First-principles data

formula & space group & method & remark & ΔH$_{mix}$ relative to RbKPb$_2$Sb$_2$ (P3m1) and RbNaPb$_2$Sb$_2$ (P3m1) [meV atom⁻¹] \\
\hline
ordered Rb$_{0.5}$K$_{0.25}$Na$_{0.25}$PbSb & Cm & HSEsol+SOC & doubtful: it includes the strain energy of another functional's geometry & 4.696 \\